When the (11-20) surface plane of ordered In0.75Al0.25As0.5Sb0.5 (No. 156) (8.8 Å thick) is calculated with DFT (PBEsol), the surface energy σ is 0.35 J/m2.
When the (010) surface of Zn5S3Se2 (Imm2) (9.7 Å film) is calculated with r2SCAN meta-GGA, the surface energy σ is 0.55 J/m2.
When the (100) surface plane of Cu2 Sc2 Sn1 (No. 127) (7.1 Å thick) is calculated with N12, the surface energy σ is 1.52 J/m2.
When the (001) surface plane of lanthanum vanadate (No. 88) (5.9 Å thick) is calculated with r2SCAN+D3(BJ)-ATM, the surface energy σ is 0.82 J/m2.
We ran r2SCAN meta-GGA on the (110) surface plane of β′-AgCd (9.4 Å thick) and found that its surface energy σ is 0.79 J/m2.
When the (110) surface of Sr2SbBr (I41/amd) (9.2 Å film) is calculated with r2SCAN meta-GGA, the surface energy σ is 0.64 J/m2.
We ran HSE06 hybrid DFT on the (110) surface plane of Li1 Se2 Tl1 (No. 122) (6.3 Å thick) and found that its surface energy σ is 0.33 J/m2.
When the (101) surface plane of zinc selenide (No. 136) (10.4 Å thick) is calculated with r2SCAN+D3(BJ), the surface energy σ is 0.56 J/m2. In experiments on ZnSe (F-43m), the surface energy is 0.6 J/m² ((110) face, fracture energy, fracture experiments).